{"compound": "diamond cubic Si", "space_group": "Fd-3m, cubic", "system": "F_{i}–Vac_{Si}, charge 0, spin 1/2, about Cs symmetry, nucleus: Si with 3 Si at 2.35 to 2.48 Å, 3.84 Å from the atom with the most spin, mean of 2 alike", "method": "PBEsol on HSE06 geometries", "remark": "the isotropic part lacks core polarization", "isotropic hyperfine constant a(²⁹Si) [MHz]": -39.0, "anisotropic ²⁹Si hyperfine constant b (A∥ = a + 2b) [MHz]": -1.92}